DFT results

Within r²SCAN+U, Li2CoSiO4 [No. 121] (gap: HSE06, wavelength: 589, thickness: 500) is found to have a calculated Kane energy of the transition across the least direct gap of 0.12 eV.
Within r²SCAN+rVV10, Cs2SrV4O12 [No. 123] is found to have a net magnetic moment of 0.00 μB/atom.
KAg(IO3)2 [P-1] was studied in r2SCAN meta-GGA, where its density equals 3.96 g/cm³ and its cohesive energy equals 2.93 eV/atom.
Pb3V2O8 [R-3m] was studied in r2SCAN meta-GGA, where its density equals 7.49 g/cm³, its energy above competing phases equals 22 meV/atom and its cohesive energy equals 5.17 eV/atom.
Within HSE06+D3, HfSeS2 [P21/m] is found to have a calculated least direct gap of 1.17 eV and a density of 6.42 g/cm³.
PdGa2Te4 [No. 87] (nonmagnetic calculation) was studied in r2SCAN meta-GGA, where its shear modulus equals 21 GPa and its Young's modulus equals 48 GPa.
VCl2·2H2O [C2/m] was studied in HSE06+D3, where its calculated band gap equals 4.18 eV.
Tl2NiF4 [No. 139] was studied in r²SCAN+U, where its volume equals 16.5 Å³/atom.
RbLiMn2P2 [No. 164] was studied in r²SCAN+rVV10, where its largest atomic moment equals 3.82 μB, its magnetisation equals 0.00 T and its lead of parallel spins over the best other order equals -367 meV per magnetic atom.
Within PBE0, Rb2NaLuBr6 [No. 14] is found to have a band gap by PBE0 of 6.56 eV.
Within r2SCAN meta-GGA, Y2Te3 [No. 137] is found to have a net magnetic moment of 0.00 μB/atom.
Within r²SCAN+U, Cu4VCl7 [No. 216] is found to have a density of 3.29 g/cm³, an energy above competing phases of 36 meV/atom and a states at Fermi level of 0.81 per eV per atom.
SrLa2Ti2O7 [No. 139] was studied in DFT (PBE), where its volume equals 13.3 Å³/atom.
LiAlP2S6 [No. 149] was studied in r²SCAN+rVV10, where its formation energy equals -0.75 eV/atom.
CdB2O4 [No. 15] was studied in r²SCAN+rVV10, where its net magnetic moment equals 0.00 μB/atom.
Li7Si2O6(AsO4) [Cm] (compare: mixture) was studied in BEEF-vdW against the same mixture, where its energy in BEEF-vdW above the mixture of its competing phases equals 21 meV per atom.